low-density amorphous InGaZnO4 (5.53 g/cm³), O atom (neighbours Ga at 1.89 Å (which has 5 O), In at 2.08 Å (6 O), In at 2.20 Å (6 O)), defect-free, quenched sample 1, 1 eV broadening, energy scale calibrated to ZnO's measured peak by r²SCAN with a full core hole (remark: such values missed their lab check; a learned potential made the glass) => onset of the O K-edge absorption (where the cross-section reaches 0.25 Mb) 531.17 eV, centroid of the O K-edge absorption (over 528 to 548 eV) 538.40 eV, peak energy of the O K-edge absorption (1st of 3 peaks) 532.9 eV, peak energy of the O K-edge absorption (2nd of 3 peaks) 540.4 eV, peak energy of the O K-edge absorption (3rd of 3 peaks) 543.9 eV